Computed values

crystal	system	functional	remark	E_vac − E_VBM [eV]
SnBrI	sheet	HSE06@PBE	doubtful	6.63
WTe₂ (tungsten ditelluride)	nanosheet	PBE	-	4.69
VSe₂ (vanadium diselenide)	nanosheet, +1% in-plane biaxial strain	PBEsol	-	5.57
WSTe	nanosheet, -0.5% in-plane biaxial strain	PBE0@PBE	doubtful	4.93